Simulation summary

Task: estimate the r²SCAN+rVV10 result for a shorted capacitor of polar (Pca21) Hf0.5Zr0.5O2 (001) between Mo(110) electrodes (8 cation planes thick, ordered alloy, bcc Mo strained to fit the film, abrupt single-domain model, polarization counted from cubic fluorite, with 1/2 O removed and 1/2 F added for each outermost cation at its top interface, polarized toward the top interface) (remark: not checked against measurements).
Answer: P_z(mid-film structure) − P_z(cubic fluorite) at zero field 55.0 μC cm⁻², electric displacement field at the center of the film 54.6 μC cm⁻², through-thickness strain in the middle of the film relative to bulk strained to the same in-plane lattice -0.1 % and bulk value of the average out-of-plane cation–anion polar shift 0.29 Å